Calculated properties

Q: What does MACE-MPA-0 (machine-learned potential) give for Pt2CuAl5 [No. 6] (remark: doubtful: it relaxed to a cell whose proportions differ from the given one's by over 8%)?
A: The bulk modulus is 135 GPa.